Calculated properties

Crystal & System & Theory & Remark & Shortest bond from adsorbate O to surface Hf [Å] & Largest change in O–O bond distance upon adsorption [Å] \\
\hline
O₃ on a-HfO₂ with 6.7 F per nm² & not dissociated, surface concentration 0.84E14 cm-2 & r2SCAN+rVV10 & the gap nearly closes, so it's sensitive to the cell and method; one small patch, and a learned potential made the glass; the surface is metastable, as it has a lower form & 2.34 & 0.061 \\